Simulation summary

1. Mg₂GaBiN₄ (No. 26): PBEsol θ_D from the mean sound velocity 435.4 K
2. PtNiCu₃ (No. 44): PBEsol θ_D from the mean sound velocity 341.2 K
3. TiV₂ (No. 139): PBEsol θ_D from the mean sound velocity 356.3 K
4. CsRbPb₂Bi₂ (No. 44): PBEsol θ_D from the mean sound velocity 106.0 K
5. YAlNb₂O₈ (No. 5): PBEsol θ_D from the mean sound velocity 548.7 K
6. InGa₄As₄Sb (No. 44): PET-OMAD-S (machine-learned potential) θ_D from the mean sound velocity 271.8 K
7. ZrNb₂VN₄ (No. 44): PBEsol θ_D from the mean sound velocity 744.6 K
8. Pt8PdAl2 (C2/m): PBEsol θ_D from the mean sound velocity 283.8 K
9. TiMnFePt (No. 216): PBEsol θ_D from the mean sound velocity 327.4 K
10. Sr₃PdCu (No. 11): PBEsol θ_D from the mean sound velocity 177.8 K
11. Pt3Au (Pm-3m): PBEsol θ_D from the mean sound velocity 235.1 K
12. MgSc₂O (No. 160): PBEsol θ_D from the mean sound velocity 344.3 K
13. Ca₂Bi₃ (No. 12): PBEsol θ_D from the mean sound velocity 138.1 K
14. Ca2Zn2CuAl (Cmcm): r²SCAN θ_D from the mean sound velocity 360.9 K
15. SrGeN2 (P21/c): PBEsol θ_D from the mean sound velocity 328.0 K
16. SrMg₅In₆ (No. 65): PBEsol θ_D from the mean sound velocity 189.2 K
17. WRu₂Ir (No. 63): PBEsol θ_D from the mean sound velocity 485.9 K
18. Pd5Cd (C2/m): r²SCAN θ_D from the mean sound velocity 272.7 K
19. CaPdAg (No. 74): PBEsol θ_D from the mean sound velocity 281.3 K
20. MgZr₃Pt₂PdIn₂ (No. 38): PBEsol θ_D from the mean sound velocity 303.6 K
21. Be₂Ge₂PSb₃ (No. 5): MACE-MPA-0+D3(BJ) (machine-learned potential) θ_D from the mean sound velocity 278.3 K
22. Ba₄PtAg₂ (No. 12): PBEsol θ_D from the mean sound velocity 137.7 K
23. Sr2Ni6Sn (C2/m): r²SCAN θ_D from the mean sound velocity 253.1 K
24. MgScZr₂ (No. 99): PBEsol θ_D from the mean sound velocity 301.3 K